DFT results

r²SCAN gives a carbon-for-nitrogen substitution (site 4 of 4) in GaN6Sc4Y (space group P2/m, monoclinic) (1/12 substitution) a length of lattice vector a of 5.586 Å, a unit-cell edge length b of 3.215 Å, a lattice parameter c of 7.944 Å, a ⟨d⟩ from the doped site to its 6 NNs of 2.288 Å and a relative change in volume per atom of 1.225 %.